First-principles data

Compound  System  Functional  Remark  Result
a-HfO₂ with an OH site density of 6.7 sites/nm²  (cyclopentadienyl)trimethoxohafnium adsorbed on a full inhibitor layer of butanethiol (bound by BuSH + OH* → C4H9S* + H2O; 3.3 per nm²), less one molecule per cell,, in-plane cell area 1.19 nm², pressure of the gas 10 Pa  transition-state theory on ωB97M-V//r²SCAN+rVV10  not checked against measurements; one patch of a glass that a learned potential made; with estimated vibrations  log10 θ_eq of the intact molecule at 250 °C, neglecting reactions -1.2
Si(100)-(2×1), with one H on each dimer atom, carrying the product of Ru(dmbd)(CO)3 → Ru(dmbd)(CO)2* + CO  reaction Ru(dmbd)(CO)2* + H2 → RuH(CO)2(dmbd·H)* (and then RuC8H12O2 leaves to the gas), 1.18 nm² of surface per supercell  r²SCAN+rVV10  not checked against measurements  energy change of reaction from isolated reactants to adsorbed products 0.13 eV; overall reaction energy, separated reactants to separated products 0.52 eV; gaseous product desorption energy 0.38 eV
Ru(0001) (clean surface)  reaction Ru(acac)3 → C15H20O6Ru* + H* (by C-H scission; Ru(acac)3 = tris(acetylacetonato)ruthenium) at a full inhibitor layer of bis(dimethylamino)dimethylsilane (bound by SiMe2(NMe2)2 → SiC6H17N2* + ½ H2; 1.9 per nm²), in-plane cell area 1.57 nm², pressure of the gas 10 Pa  transition-state theory on r²SCAN+rVV10  not checked against measurements; with estimated vibrations  Arrhenius E_a of the reaction from the adsorbed state at 250 °C 0.54 eV; log10(A / s⁻¹) for the reaction from the adsorbed state at 250 °C 9.0; base-10 logarithm of the unimolecular rate constant from the adsorbed state in s⁻¹ at 250 °C 3.8; log10 of the reverse rate constant in s⁻¹ at 250 °C 4.8; log10 of the reaction probability per surface collision at 250 °C -6.4
amorphous WO₃ with 4.1 OH/nm² (model of the native oxide on W)  reaction O-H* + HfCl4 → O-HfCl3* + HCl at a full inhibitor layer of 3-hexyne (bound by hexyne + H* → C6H11*; 2.7 per nm²), in-plane cell area 1.46 nm², pressure of the gas 10 Pa  transition-state theory on optB88-vdW//r²SCAN+rVV10  not checked against measurements; from a constrained structure, not a true saddle; one patch of a glass that a learned potential made; the products lie above the transition state; with estimated vibrations  Arrhenius E_a of the reaction from the adsorbed state at 250 °C 1.10 eV; base-10 logarithm of the unimolecular rate constant from the adsorbed state in s⁻¹ at 250 °C 2.6; log10 of the reaction probability per surface collision at 250 °C -9.2
clean TiN(100)  trimethylindium adsorbed on a full inhibitor layer of butanethiol (bound by BuSH → C4H9S* + ½ H2; 5.6 per nm²), 1.78 nm² of surface per supercell  rev-vdW-DF2//r²SCAN+rVV10  not checked against measurements; its electronic state is in doubt; the reference layer relaxed to a lower form  E_ads of the molecule (negative = bound) -0.33 eV
bare Co(0001)  reaction MoCl5 → MoCl5* (between the inhibitors) at a full inhibitor layer of butanal (bound by butanal → C4H7O* + ½ H2; 6.1 per nm²), less one molecule per cell,, 1.47 nm² cell, gas at 10 Pa  transition-state theory on optB88-vdW//r²SCAN+rVV10  not checked against measurements; from a constrained structure, not a true saddle; the inhibitors move aside, over an unknown barrier; the reference layer relaxed to a lower form; the top may be a constrained point on the way into the layer; with estimated vibrations  log10 of the reverse rate constant in s⁻¹ at 400 °C 9.8
a-SiO₂ with an OH site density of 4.1 sites/nm²  reaction O-H* + Ru(EtCp)2 → O-Ru(EtCp)* + EtCpH (Ru(EtCp)2 = bis(ethylcyclopentadienyl)ruthenium) at a full inhibitor layer of phenol (bound by phenol + OH* → C6H5O* + H2O; 4.1 per nm²), less one molecule per cell,, in-plane cell area 1.45 nm², pressure of the gas 10 Pa  transition-state theory on HSE06-D3(BJ)//r²SCAN+rVV10  not checked against measurements; from a constrained structure, not a true saddle; one patch of a glass that a learned potential made; the final products' energy is unknown; the slab has a lower form; with estimated vibrations  log10(r_net / s⁻¹) per site at 150 °C, competing reactions neglected -69.7; log10(r_net / s⁻¹) per site at 250 °C, competing reactions neglected -57.0; log10(r_net / s⁻¹) per site at 350 °C, competing reactions neglected -48.4
amorphous Ta₂O₅ with 4.7 OH per nm² plus the O-MoO₂Br* groups left by O-H* + MoO₂Br₂ → O-MoO₂Br* + HBr  reaction MoO2Br* + H2 → MoHO2* + HBr, in-plane cell area 1.27 nm², pressure of the gas 10 Pa  transition-state theory on ωB97M-V//r²SCAN+rVV10  not checked against measurements; one patch of a glass that a learned potential made; the precursor's own reaction is doubtful; the slab has a lower form  log10 of the reverse rate constant in s⁻¹ at 250 °C 6.7; Arrhenius activation energy for product desorption into the gas phase at 250 °C 0.22 eV; base-10 logarithm of the product desorption rate constant in s⁻¹ at 250 °C 12.7; log10 of the reaction probability per surface collision at 250 °C -18.2